First-principles data

Crystal  Symmetry  Theory  Cell volume per atom [Å³ per atom]
Fe5Pt4Au  P4/nmm  r²SCAN  14.1
KSn2Sb2  C2/m  r2SCAN+rVV10  33.4
Hf₁₁Ti₃₅BeAl  Pm, no. 6  r²SCAN  18.3
PtSO4  Im-3m  r²SCAN  20.5